Calculations on calcite-type indium(III) borate with r2SCAN yield a density of 5.49 g/cm³ and a cohesive energy of 5.71 eV/atom.